DFT results

formula; space group; case; functional; ionization potential [eV]; measured
(010) CdHg2Te3 surface; #44; 20.7 Å film; HSE06+D3(BJ); 5.4; -
monoclinic ZrO2; P21/c; (010) surface, 10.4 Å film; vdW-DF-cx; 3.5; -
(010) As4Sr3 surface; #43; 4.4 Å film; HSE06@PBE; 3.8; -
(111) fluorite-type F2Sr surface; -; 16.9 Å film; HSE06@PBE; 9.5; F2Sr (Fm-3m): ionisation energy 10.96 eV (printed as work function, Fermi energy plus half the gap)
TiO2; P3121; (10-11) surface, 3.9 Å film; GGA-PBEsol; 7.5; TiO2 (anatase, I41/amd): ionisation energy 7.3 eV (valence band maximum relative to vacuum)
Br8CoZn3; -; ultrathin sheet; r²SCAN; 7.0; -
(11-20) AlGaN2 surface; #166; 8.8 Å film; rSCAN; 4.9; -
(100) Al2AsGa3Sb4 surface; #44; 4.3 Å film; r²SCAN; 5.2; -